Calculated properties

orthorhombic PtCo3Mn4 (space group Pmmm) by r2SCAN → DOS at the Fermi level (SOC included) 0.74 per eV per atom, binding energy per atom relative to free atoms (SOC included) 4.24 eV/atom
triclinic Sn3Ga2Mg4 (space group P-1) by r2SCAN → mean Bader charge on magnesium atoms 1.51 e, mean Bader charge on gallium atoms -1.05 e, mean Bader charge on tin atoms -1.32 e